First-principles data

Crystal  Symmetry  System  Theory  Remark  Result  expt.
Co2CuAl  I4/mmm  -  DFT-PBEsol  -  elastic constant C12 154.5 GPa; elastic constant C13 170.5 GPa; elastic constant C33 185.5 GPa; elastic constant C44 129.4 GPa; largest spin moment on one atom 1.002 μB; Poisson's ratio (Hill average) 0.347  -
Pb2SrS3  P-3m1  -  B1WC  -  calculated smallest direct gap 1.759 eV  -
W₂CrFe  Fm3̄m  lattice fixed to that of Ta₂CrFe  DFT-PBEsol  -  density of states within about 0.2 eV of the Fermi level 0.712 states/eV per atom; spin polarisation near the Fermi level 31.87 %; largest spin moment on one atom 1.770 μB  -
KLiO  P4/nmm  -  TPSS  -  formation energy -1.42 eV/atom  -
6H-SiC  P63mc  at 7.5 GPa  DFT-r2SCAN  -  lattice constant a 3.046 Å; lattice constant c 14.95 Å; density 3.326 g/cm³; mean distance to the nearest neighbour 1.865 Å; shortest distance from Si to its first shell of neighbours 1.864 Å; longest distance from Si to its first shell of neighbours 1.873 Å  SiC (α (6H), P63mc) at ambient pressure: density 3.2 g/cm³; SiC (α, hexagonal, P63mc) at ambient pressure: a = 3.073, c = 15.07 Å
AgCuBr₆  R3̄  -  DFT-HSE06  doubtful: a missing or small moment may come from starting with too little spin, or none  formation energy -0.01 eV/atom  -
ordered Mg₀.₂Cd₀.₈Se  I4̄  -  DFT-HSE06  without LO-TO splitting  highest zone-center phonon 272 cm-1  -
Ta₃In  P6₃/mmc  -  DFT-PBEsol  -  density of states within about 0.2 eV of the Fermi level 1.359 states/eV per atom  -